DFT results

Within HSE06 hybrid DFT, V₃BC [No. 63] (remark: doubtful: it includes the strain energy of another functional's geometry) is found to have an energy of mixing from V3C2 and V3B2 in the Cmcm structure of -168.1 meV/atom.